DFT results

a learned potential, harmonic, on a structure that the potential relaxed and DFT didn't run on Cr4NbC3 [R-3m] finished: minimum optical mode frequency at Γ from a machine-learning force field (MLFF, imaginary modes negative) = 71 cm-1, ω_max(Γ) (MLIP, no LO-TO splitting) = 671 cm-1, lowest phonon frequency at cell-doubling wavevectors from a machine-learning potential (negative if imaginary) = 44 cm-1, most negative phonon frequency (MLIP, 0 if no imaginary modes) = 0 cm-1, highest phonon frequency from a machine-learned interatomic potential = 713 cm-1, MLIP-predicted mean phonon wavenumber = 386 cm-1